Compound; Space group; System; Functional; Remark; Result
ordered BiSbS1.5Se1.5; #8; -; PBE+D3(BJ); -; volume per atom 25.9 Å^3/atom
ordered Ga0.5Al0.5P; #115; neutral P vacancy (VP), periodic cell with 32 atoms; PBEsol; doubtful; "total spin magnetic moment of the cell 0.476 μB; maximum local spin moment 0.059 μB"
beta-MoB; -; (0 0 1)-oriented surface, 6.1 Å thick film; PBEsol; -; WF 4.37 eV
MgAlB4 (magnesium aluminum boride); #71; neutral Al vacancy (VAl), periodic cell with 24 atoms; LDA; -; average DOS within approximately ±0.4 eV of the Fermi level 0.214 states/eV per atom